Calculated properties

formula	space group	system	method	result
Rh overlayer on Ru(0001) (−1.5% applied strain)	-	-	VASP (RPBE)	mean d-band energy -1.97 eV; lowest ΔE for place exchange with the second layer 0.32 eV; deviation of OH above the scaling line 0.05 eV; oxygen reduction overvoltage 1.08 V; η_HER 0.07 V
KIr2BeB	I4mm	-	r2SCAN	formation enthalpy -0.27 eV per atom
I1 Li1 O6 Sn1	P312, no. 149	-	r2SCAN+rVV10	magnetic moment per atom 0.00 μB/atom
Dy5 Pb1 Pd2	I4/mcm, no. 140	-	r2SCAN	formation enthalpy -0.72 eV per atom
Ba1 F1 Sb1 Se2	P-1, no. 2	-	r2SCAN+rVV10	D_calc 5.35 g cm⁻³; E_hull (compound itself excluded from the hull) -14 meV per atom; cohesive energy (E_coh) 4.20 eV per atom
Fe2 Ge2 Th1	I4/mmm, no. 139	-	r2SCAN	mean atomic volume 17.6 Å^3/atom
Er4Cu(PO3)(C2O4)2(HPO3)3·8H2O	P1, no. 1	-	r2SCAN	mean atomic volume 10.1 Å^3/atom
Sc2Ni2In	P4/mbm	interstitial H	r2SCAN	binding energy for single-H insertion 0.52 eV; partial atomic volume of a single added H atom 2.0 Å³; net cell magnetic moment change ΔM for one added H atom 0.00 μB